Simulation summary

According to r2SCAN+U, the (010) surface of ZnMnSiO4 [Cmcm] (ending in half a plane of O over Zn) has an outer atoms move out from slab middle (O) of -0.04 Å. At the r²SCAN level, a dilute Cu solute in InSc3 [Pm-3m] (remark: it replaces In) shows a heat of solution at saturation of 1.00 eV and a change of volume of -10.9 Å³ per solute atom. At the r²SCAN level, the (100) surface of Ba2Bi2O5 [P21/c] (ending in half a plane of O over Bi) shows a surface energy of 0.31 J/m². At the r²SCAN level, the vacancy–H complex (V(Mo)–H(i)) in 2H-MoS2 shows a binding energy (positive if they attract) (v_Mo(-1) + H_i(+1) → v_Mo–H_i(0)) of 1.63 eV, a binding energy (positive if they attract) (v_Mo(-2) + H_i(+1) → v_Mo–H_i(-1)) of 2.01 eV and a binding energy (positive if they attract) (v_Mo(-2) + H_i(0) → v_Mo–H_i(-2)) of 2.06 eV. According to DD-RSH-CAM, a H interstitial defect in PdGeS3 [C2/m] has a transition level above valence band (+1/0) of 2.23 eV, a transition level below conduction band (+1/0) of 0.50 eV, a transition level above valence band (0/-1) of 2.24 eV and a transition level below conduction band (0/-1) of 0.50 eV. According to r²SCAN, Al3IrY10(10-10) surface [P63/mmc] (outermost layer 2 Y, subsurface Y) has a work function of 2.71 eV. According to r²SCAN, the Ti–O complex (Ti(Hf)–O(i)) in ferroelectric orthorhombic HfO2 (remark: Ti_Hf–O_i(-6) may not be converged) has a transition level above valence band (-4/-6) of 5.06 eV. According to r2SCAN with HSE06 band edges, interstitial Se in PdSe [P42/mbc] (remark: further charges may be stable) has a unpaired electrons (charge +4) of 0.00, a unpaired electrons (charge +3) of 1, a unpaired electrons (charge +1) of 1 and a unpaired electrons (charge 0) of 0.00. According to r2SCAN+rVV10, NbAg3Se2S2(1 1 1) surface [Cmm2] (outermost layer AgSe (out of Ag2Se), subsurface AgNbSeS, from the bulk band edges) has an electron affinity of 3.34 eV. According to r²SCAN, Sc3Si(1 0 0) surface [P42/n] (outermost layer Sc, subsurface Si) has an outer atoms move out from slab middle (Sc) of -0.10 Å. According to r2SCAN+rVV10 with HSE06 band edges, S on Se's site in trigonal Se [P3121] (in the growth that favours it most) has a formation energy with Fermi level in mid gap of 0.14 eV. At the HSE06 level, Cr on Li's site in Li4TaNb3O12 [R3] (site 3a at 0 0 0.5) (remark: further charges may be stable) shows a zero phonon line (electron capture at charge +3) of 3.61 eV, a relaxation energy (electron capture at charge +3) of 1.15 eV, a mean phonon energy (electron capture at charge +3) of 81 meV, a lower bound on the Huang Rhys factor (electron capture at charge +3) of 14.2, a classical barrier to nonradiative capture (electron capture at charge +3) of 1.32 eV and an emission peak if radiative (electron capture at charge +3) of 2.46 eV. At the r2SCAN with HSE06 band edges level, a Se-on-Br substitution in Y3O4Br [Cmcm] shows a zero phonon line (electron capture at charge 0) of 3.80 eV, a relaxation energy (electron capture at charge 0) of 0.67 eV, a mean phonon energy (electron capture at charge 0) of 51 meV, a lower bound on the Huang Rhys factor (electron capture at charge 0) of 13.3, a classical barrier to nonradiative capture (electron capture at charge 0) of 3.62 eV and an emission peak if radiative (electron capture at charge 0) of 3.12 eV. According to r2SCAN+rVV10, La2Te(1 0 3) surface [I4/mmm] (outermost layer half a layer of La, subsurface Te) has a tensile surface stress averaged over directions of 1.2 N/m. At the r²SCAN level, ScY2N3(10-12) surface [P-3m1] (outermost layer ScY2N3, subsurface ScY2N3, from the bulk band edges) shows an ionization potential of 3.45 eV. According to HSE06, ScCuLa2Te5(0 0 1) surface [Cmc21] (outermost layer half a layer of La, subsurface Te and La, from the bulk band edges) has an ionization potential of 4.47 eV. At the r2SCAN with HSE06 band edges level, a C-on-O substitution in zinkosite (ZnSO4) (site 8d at 0.12 0.07 0.33, in the growth that favours it most) (remark: By its imaginary polar vibration the perfect crystal would distort at 0 K, and these numbers are for the undistorted form) shows a formation energy with Fermi level in mid gap of 4.83 eV. At the r²SCAN level, Mo3ZrRb2O12(1 0 0) surface [C2/c] (outermost layer O, subsurface O and Rb) shows a surface energy of 0.14 J/m². According to r²SCAN, NbSr2N3(0 0 1) surface [C2/c] (outermost layer N, subsurface Sr) has a filled surface states above valence top of 0.30 eV, an empty surface states below conduction bottom of 0.15 eV and a tensile surface stress averaged over directions of 0.7 N/m. According to r2SCAN on a learned potential's paths, Bi migration by the vacancy mechanism in BiAuO3 [Pbcm] (charge: 3, path: the easiest) has a migration barrier of 2.28 eV. According to HSE06, GaCa6N5(10-12) surface [P63/mcm] (outermost layer Ca, subsurface N, Ca and CaN, from the bulk band edges) has an ionization potential of 3.24 eV. At the HSE06 level, a C-on-B substitution in BN [F-43m] shows a transition level above valence band (+1/-1) of 5.15 eV and a transition level below conduction band (+1/-1) of 0.65 eV. According to HSE06, AlLaBaTe4(0 1 1) surface [P21/m] (outermost layer Te, subsurface Ba, Te and Te, from the bulk band edges) has an electron affinity of 3.29 eV. According to r2SCAN with HSE06 band edges, a C-on-O substitution in GaNaO2 [Pna21] (site 4a at 0.04 0.59 0.36, in the growth that favours it most) (remark: further charges may be stable) has a formation energy with Fermi level in mid gap of 3.86 eV. According to r2SCAN with HSE06 band edges, N on O's site in Sr6CaHf(BO3)6 [R-3] (site 18f at 0.04 0.16 0.38) has a transition level above valence band (+1/0) of 0.63 eV, a transition level below conduction band (+1/0) of 5.83 eV, a transition level above valence band (0/-1) of 2.35 eV and a transition level below conduction band (0/-1) of 4.11 eV. According to HSE06, the Hf–Si complex (Hf(Al)–Si(Al)) in α-Al2O3 (remark: Hf_Al–Si_Al(-4) can rearrange into a lower defect; some electrons of Hf_Al–Si_Al(-4) may be the host's own; some electrons of Hf_Al(-2) may be the host's own; some electrons of Si_Al(-3) may be the host's own) has a binding energy (positive if they attract) (Fermi level at the conduction band's bottom) of 2.07 eV. According to r²SCAN, the (100) surface of ScPdPtGa [F-43m] (ending in PdPt over ScGa) has a work function of 4.87 eV. At the HSE06 level, an O-on-N substitution in Sr2NF [Fd-3m] shows a transition level above valence band (+1/-1) of 1.99 eV and a transition level below conduction band (+1/-1) of 0.45 eV. According to r2SCAN with HSE06 band edges, Mg on the Sn site in SnMg2SiP4 [I-4] (remark: further charges may be stable) has a transition level above valence band (-1/-2) of 0.92 eV and a transition level below conduction band (-1/-2) of 1.42 eV. According to r2SCAN+rVV10, K3P(0001) surface [P63/mmc] (outermost layer K, subsurface KP, from the bulk band edges) has an ionization potential of 2.16 eV. At the HSE06 level, half-Heusler PtTiGe(1 0 0) surface (outermost layer TiGe, subsurface Pt, from the bulk band edges) shows an ionization potential of 4.67 eV. At the r²SCAN level, Cu3TmBa2O6 [P4/mmm] shows a formation energy of -2.15 eV per atom.